| Formula | Symmetry | System | Functional | Result |
|---|---|---|---|---|
| CoNiAl | F-43m | on the lattice of CoCuAl | DFT-r2SCAN | net magnetic moment μ 0.7 μB/atom |
| MoS2 | - | sheet, +1.6% biaxial strain in its plane | PET-OMAD-S (machine-learned potential) | softest optical mode frequency at q = 0 (negative if unstable) 256.6 cm^-1 |